{"compound": "RbTlCl₂", "space_group": "P4/mmm", "method": "HSE06", "calculated direct band gap [eV]": 4.62}
{"compound": "LiLuCl₄", "space_group": "I4₁/a", "method": "HSE06", "calculated direct band gap [eV]": 6.29}
{"compound": "ScOI", "space_group": "R3̄m", "method": "HSE06", "calculated direct band gap [eV]": 2.83}
{"compound": "Bi₂CdHfO₆", "space_group": "R3", "method": "HSE06", "calculated direct band gap [eV]": 4.43, "calculated density [g/cm3]": 8.92, "formation energy with respect to competing phases [meV atom⁻¹]": 49}